compound & symmetry & theory & remark & me* [m0] \\
\hline
Ti3Pt3Ge2Pb & I-4m2 & TASK & doubtful & 0.70 \\
Bi3AsO4F4 & P1 & HSE06+D3(BJ) & - & 0.63 \\
AgPbInS3 & Cm & r²SCAN & doubtful & 0.58 \\
Mg3ZnHg2O6 & Pm & PBEsol & doubtful & 0.35 \\
Ba2LaTaSe6 & R-3 & PBEsol & - & 0.36 \\
ScHf2NbO8 & I-4 & PBEsol & - & 1.87 \\
Y2SeH4 & R-3m & HSE06 & - & 0.51 \\
Li2NaInCl6 & R3 & PBEsol & - & 0.70 \\
Cs3AsS3 & R3m & PBEsol & - & 0.56 \\
Sr2MgSb2 & Cmc21 & r²SCAN & - & 0.31 \\
CsSrInI6 & P312 & optB88-vdW & doubtful: it relaxed to a cell whose proportions differ from the given one's by over 8% & 0.58 \\
YSbO4 & I41/a & HISS & - & 0.45 \\
Pb4Se2STe & Cmmm & r²SCAN-L & doubtful & 0.15 \\
Al6NP5 & Pmm2 & v2-sregTM & - & 0.27 \\
K2TeBr4 & I4/mmm & PBEsol & - & 0.54 \\
Cs2Li2PtO4 & C2/m & PBEsol & - & 1.69 \\